Computed values

Compound, Symmetry, Theory, Remark, Result
CaRu2Ga3, P6/mmm, r2SCAN, -, intraband plasma frequency 3.72 eV; root-mean-square Fermi velocity 4.50 ×10⁵ m/s; bulk resistivity × electron mean free path 18.9 ×10⁻¹⁶ Ω m²; smallest intraband plasma frequency 2.58 eV; maximum plasma frequency 5.32 eV; product of resistivity and electron mean free path along the most favourable axis 9.43 ×10⁻¹⁶ Ω m²
NiSnSe4, C2/m, r2SCAN+rVV10, -, magnetic moment per atom 0.00 μB per atom
K2Br3F6, C2/c, r2SCAN, -, mean Bader atomic volume of potassium 20.0 Å3; mean Bader atomic volume of bromine 29.4 Å3; mean Bader atomic volume of fluorine 17.3 Å3
Pd3CuAg, P-1, r2SCAN, -, avg. Bader charge (Pd) -0.13 e; avg. Bader charge (Cu) 0.26 e; avg. Bader charge (Ag) 0.12 e
W3MoTe2Se6, P3m1, r2SCAN+rVV10, -, calculated band gap 0.63 eV
CrBe12, I4/mmm, r2SCAN, -, position of the reflectivity dip 540 nm; R at the reflectance dip 45 %
Sc4Ir7Si6, Im-3m, r2SCAN, "metallic, and in good metals electrons carry most of the heat", κ_el at room temperature from the Wiedemann–Franz relation 15 W/m·K; B/G ratio 1.66; longitudinal wave velocity 5.80 km/s; transverse speed of sound 3.35 km/s; average sound speed v_avg 3.72 km/s; Θ_D 447 K; minimum phonon thermal conductivity 1.1 W/m·K
cinnabar-type mercuric selenide, -, r2SCAN+SOC, -, spin splitting of the valence band 32 meV; CB spin splitting 0.00 meV; spin-splitting coefficient α_CB 0.07 eV Å
Eu2FeH6, Fm-3m, r2SCAN+U, -, average on-site plus induced spin moment μ_s per Eu 7 Bohr magnetons
ScNiAl3, P21/m, r2SCAN, -, intraband plasma frequency 4.48 eV; root-mean-square Fermi velocity 5.53 ×10⁵ m/s; bulk resistivity × electron mean free path 14.3 ×10⁻¹⁶ Ω m²; smallest intraband plasma frequency 3.05 eV; maximum plasma frequency 5.85 eV; product of resistivity and electron mean free path along the most favourable axis 8.52 ×10⁻¹⁶ Ω m²
NiSiTe, Pca21, r2SCAN, -, C11 231 GPa; C12 50.7 GPa; C13 43.3 GPa; C22 211 GPa; C23 35.1 GPa; C33 246 GPa
Ba2Ag3Ga4Sn, P-4m2, r2SCAN, -, mean Bader atomic volume of barium 26.8 Å3; mean Bader atomic volume of silver 24.3 Å3; mean Bader atomic volume of gallium 21.3 Å3; mean Bader atomic volume of tin 27.9 Å3